Formula	Symmetry	System	Method	Theoretical band gap [eV]
CdHgSeTe	No. 31	lattice fixed to that of HgZnSeTe	r²SCAN	0.35
Fe2Te3Tl	No. 63	↑↓↑↓ spin order	r²SCAN	0.00
CO2	No. 136	initial space group P42/mnm	HSE06+D3	8.32
C6H3Cl2NO2	No. 11	P = 4 GPa	evGW0@r2SCAN	4.66
ordered Rb0.8K0.2H	No. 166	-	HSEsol	3.82
FeH6Mg2	No. 225	shear strain of +2.25% between the [110] and [001] directions	GW (G0W0 from PBE)	2.96
D024 Pd3Zr	-	-	PBEsol+SOC	0.00
AlBi2O6Ru	No. 166	-	GGA-PBEsol	0.00